CaSc2Pt3 in P4/mmm, +1.5% uniaxial strain along [001] by r2SCAN → volume 19.0 Å3/atom